Simulation summary

SrS3 (P-421m), (0 0 1)-oriented surface, top layer 2 S, then S by r2SCAN → outward relaxation of surface S atoms relative to the slab center -0.11 Å